Computed values

optB88-vdW gives Pd substituting for Ta in Ba2LaTaO6 (R-3) (1 in 4) (remark: doubtful: it includes the strain energy of another functional's geometry) a substitution energy E_sub of 10.59 eV.
HSE06 gives a substitutional Zr impurity at the Ta site (ZrTa) (site 1 of 3) in monoclinic Ta5In (C2/m, #12) (1/20 substitution) a substitution energy E_sub of -0.11 eV.
PET-MAD-S 1.6 (machine-learned potential) predicts that a substitutional P impurity at the As site (PAs) in hexagonal LaPtAs (P6_3/mmc, #194) (1/12 substitution) has a substitution energy E_sub of -0.31 eV.
HSE06 predicts that a substitutional Al impurity at the Hg site (AlHg) (site 2 of 2) in trigonal Cd4Hg2Se5Te (P3m1, #156) (1/6 substitution) (remark: doubtful: it includes the strain energy of another functional's geometry) has a substitution energy E_sub of -0.82 eV.
SevenNet-l3i5 (machine-learned potential) predicts that a substitutional Ba impurity at the Sr site (BaSr) in tetragonal Sr2CoPdN (P4/mmm, #123) (1/12 substitution) has a substitution energy E_sub of 0.10 eV.
PET-OMat-S (machine-learned potential) gives a substitutional W impurity at the Ta site (WTa) (next to 5 As, 3 P and 3 Ta) in monoclinic Ta3MoAs4P4 (Cm, #8) (1/9 substitution) a substitution energy E_sub of 0.79 eV.
SevenNet-0 (machine-learned potential) gives a substitutional Fe impurity at the Ni site (FeNi) (next to 4 Ir and 8 Ni) in tetragonal IrNi6Cu (P4/mmm, #123) (1/24 substitution) a substitution energy E_sub of -0.03 eV.
r2SCAN predicts that a substitutional Pt impurity at the Ni site (PtNi) in tetragonal BaNiSnGe2 (I4mm, #107) (1/5 substitution) has a substitution energy E_sub of -1.25 eV.
HSE06 predicts that Ir substituting for Ti in Ti3Al (P63/mmc) (1 in 18) (remark: doubtful: it includes the strain energy of another functional's geometry) has a substitution energy E_sub of -1.05 eV.
SOGGA predicts that a substitutional Se impurity at the I site (SeI) (1-fold site) in triclinic tellurium tetraiodide (P-1, #2) (1/24 substitution) (remark: doubtful: it includes the strain energy of another functional's geometry) has a substitution energy E_sub of 1.71 eV.
r2SCAN gives a substitutional Po impurity at the Te site (PoTe) (next to 4 Ag and 2 Sb) in monoclinic Ag3SbTe4 (C2/m, #12) (1/12 substitution) a substitution energy E_sub of 0.18 eV.
mBEEF predicts that a substitutional W impurity at the Ti site (WTi) in hexagonal Ti2Si3 (P6_3/mmc, #194) (1/16 substitution) (remark: doubtful: it includes the strain energy of another functional's geometry) has a substitution energy E_sub of 1.54 eV.
r²SCAN+rVV10 predicts that a substitutional Sb impurity at the As site (SbAs) (site 1 of 2) in trigonal Hf2As (P31m, #157) (1/9 substitution) has a substitution energy E_sub of 1.74 eV.
r²SCAN+rVV10 predicts that a substitutional Zn impurity at the Pt site (ZnPt) (next to 4 Au and 8 Pt) in tetragonal CrPt6Au (P4/mmm, #123) (1/24 substitution) has a substitution energy E_sub of -1.02 eV.
LDA gives P substituting for Te (site 1 of 3) in Mo4Se5Te3 (P1) (1 in 6) (remark: doubtful: it includes the strain energy of another functional's geometry) a substitution energy E_sub of 0.44 eV.
PBEsol gives Al substituting for Si (site 5 of 6) in Si3GeSn2 (P3m1) (1 in 18) a substitution energy E_sub of 0.33 eV.
MACE-MPA-0+D3(BJ) (machine-learned potential) gives a substitutional P impurity at the Se site (PSe) (site 4 of 5) in triclinic Hf2Zr2S3Se5 (P1, #1) (1/10 substitution) a substitution energy E_sub of 1.77 eV.
PBEsol predicts that a substitutional Ti impurity at the Zr site (TiZr) in tetragonal Zr2Pd9Ga (P4/mmm, #123) (1/4 substitution) has a substitution energy E_sub of 0.77 eV.
HSE06 gives a substitutional Bi impurity at the Si site (BiSi) in monoclinic Hf2IrSi2 (C2/m, #12) (1/12 substitution) a substitution energy E_sub of 4.07 eV.
BEEF-vdW predicts that a substitutional Sr impurity at the Ba site (SrBa) in orthorhombic Ba2Ag3GaAl4 (C222, #21) (1/6 substitution) (remark: doubtful: it includes the strain energy of another functional's geometry) has a substitution energy E_sub of -0.06 eV.
PBEsol gives a substitutional Te impurity at the Zn site (TeZn) in zinc metagermanate ilmenite (1/8 substitution) a substitution energy E_sub of 5.30 eV.
OFR2 gives a substitutional Cu impurity at the Zn site (CuZn) in cubic CaMgYZn (F-43m, #216) (1/8 substitution) (remark: doubtful: it includes the strain energy of another functional's geometry) a substitution energy E_sub of 0.64 eV.
PBEsol predicts that a substitutional Mg impurity at the Ag site (MgAg) (site 1 of 2) in tetragonal Ag3BiSe4 (I-42m, #121) (1/12 substitution) has a substitution energy E_sub of -2.23 eV.
SOGGA predicts that a substitutional Ga impurity at the Sn site (GaSn) (site 1 of 2) in orthorhombic AuAg12Sn3 (Amm2, #38) (1/6 substitution) (remark: doubtful: it includes the strain energy of another functional's geometry) has a substitution energy E_sub of 0.11 eV.